InGaAl2O6 (#146), neutral antisite Al on the In sublattice (Al_In), 40-atom cell; HSE06@PBE; calculated widest gap near the Fermi level 5.038 eV; calculated gap between filled and empty levels 5.038 eV
(110) θ-Al2O3 surface (#12), 5.7 Å film; PBEsol; electron affinity 3.40 eV [lab value: Al2O3 (phase not stated): electron affinity 1.35 eV]
In5GaSe6 (#8), 2D form, 2 layers; HSE06@PBE; calculated band gap 1.74 eV
(010) GaBO2S surface (#46), 9.0 Å film; PBEsol; electron affinity 5.17 eV
Nb2WMoSe8 (#25), neutral interstitial He atom (He_i), 24-atom cell, from the pure elements; r2SCAN+D3(BJ); defect formation energy 0.59 eV
MoSSe (#164), 2D form, 1 layer; PBE (remark: doubtful); electron affinity 4.39 eV
(100) Sr2ZrTiO6 surface (#87), 8.4 Å film; PBE; electron affinity 2.98 eV
K4ZnP2 (R-3m); PBEsol; energy of formation -0.38 eV per atom
(100) Al3PAs2 surface (#119), 7.9 Å film; PBEsol (remark: doubtful: it includes the strain energy of another functional's geometry); surface energy 0.85 J/m²
WMoS3Te (#44), neutral antisite S on the Te sublattice (S_Te), 24-atom cell; PBE+D3(BJ); mean outward shift of the defect site's first shell of neighbours -0.054 Å; largest shift of a host atom 0.058 Å
Nb4V2C3 (#12), substitutional W impurity at the vanadium site (W_V), 25% W; r2SCAN+D3(BJ)-ATM+SOC; density of states within about 0.4 eV of the Fermi level 0.448 states/eV per atom
TiHfCN (R3m), (11-20) surface, 7.8 Å film; PBEsol; surface energy 3.36 J/m²
Rb2O (R-3m), (10-11) surface, 7.3 Å film; HSE06@PBE; ionization potential 2.99 eV
Ni2AuSn (#123); r2SCAN; density of states within about 0.4 eV of the Fermi level 0.569 states/eV per atom
Ir2SbAsS2 (P21), Sn substituting for Sb, 1 in 4; PBE; calculated widest gap near the Fermi level 1.028 eV; calculated gap between filled and empty levels 0.000 eV
CoTi (Pm-3m), (110) surface, 12.5 Å film; LDA (remark: doubtful); work function 4.22 eV
PdGa5 (#140), substitutional In impurity at the Pd site (In_Pd), 1 in 4; PBEsol (remark: doubtful); density of states within about 0.4 eV of the Fermi level 0.295 states/eV per atom
(100) Y2BiO2 surface (#139), 9.7 Å film; LDA; calculated band gap 0.00 eV [lab value: bulk Y2BiO2 (I4/mmm): band gap 0 eV (a metal, no gap)]
GeSiO4 (P21), neutral O vacancy (site 3 of 4), 24-atom cell; PBEsol; calculated widest gap near the Fermi level 3.911 eV; calculated gap between filled and empty levels 3.911 eV
Bi3Sb3Se4Te5 (#1), substitutional As impurity at the Se site (As_Se) (next to 3 Bi), 1 in 8; r2SCAN+D3(BJ); substitution energy 1.14 eV
Al3BN4 (#36), neutral B-site vacancy (V_B), 32-atom cell, from the pure elements; r2SCAN; defect formation energy 7.50 eV
K2Au8Sn3Ge (#42); PBE (remark: doubtful: the cell and its end members may not have kept one structure); energy of mixing from KAu4Sn2 and KAu4Ge2 in the I4/mcm structure 2.591 meV/atom
(001) ordered Hf0.5Ti0.5O2 surface (#4), 10.1 Å film; PBE (remark: doubtful: it includes the strain energy of another functional's geometry); surface energy 2.49 J/m²
ordered W0.25Mo0.75S2 (#8); PBE+D3(BJ) (remark: doubtful); mean electron mass 0.63 electron masses
Y2Al4InGaN8 (#12); r2SCAN; mean electron mass 0.23 electron masses
ordered Ga0.5Al0.5P (#160), neutral P-site vacancy (V_P) (next to 3 Al and 1 Ga), 28-atom cell, from the pure elements; PBE; defect formation energy 4.10 eV
InSb3Te6 (#6); PET-OMAD-S+D3(BJ) (machine-learned potential); energy of formation -0.16 eV per atom
TiSeTe (#187), substitutional Sb impurity at the Te site (Sb_Te), 1 in 8; optB88-vdW (remark: doubtful: it includes the strain energy of another functional's geometry); substitution energy 1.21 eV
SnGeBi2Sb2Te8 (#12); PET-MAD-S 1.6 (machine-learned potential); elastic Debye temperature 150.3 K
In3Ga3PAs5 (#25), substitutional Sn impurity at the In site (Sn_In) (next to 2 As and 2 P), 1 in 6; r2SCAN; lattice constant a 4.139 Å; lattice constant b 12.52 Å; lattice constant c 5.895 Å; mean distance from the doped site to its 4 nearest neighbours 2.619 Å; change in volume per atom 1.768 %
montroydite (HgO), substitutional N impurity at the O site (N_O), 1 in 16; PBE+D3(BJ); substitution energy 3.53 eV
MoAlB (C2/c), Mn substituting for Mo, 1 in 10; WC; density of states within about 0.4 eV of the Fermi level 0.290 states/eV per atom; spin polarisation near the Fermi level 16.74 %; largest spin moment on one atom 1.443 μB